Calculated properties

[B3LYP-D4/C-PCM] second intermediate in the aqueous cleavage of the Si-P bond of SiH2(OH)-PH2 (a cluster model of phosphorus-doped silicon) by HF with H3O⁺, 3 further explicit waters, etchant at 1 mol/L, its parts already together, associative path; at this point: adduct: Si–P_LG distance (LG: leaving group) = 2.344 Å, Si–F distance to the incoming group = 1.706 Å, new bond–leaving group bond angle = 86 degrees